PBEsol predicts that Mg3YAu4 (P4/mmm) has a K0 of 92 GPa.